When Sc4As2PS [P2/m, No. 10] is calculated with r²SCAN, the phonon energy ħω below which 50% of the resistivity ρ(77 K) arises is 23 meV.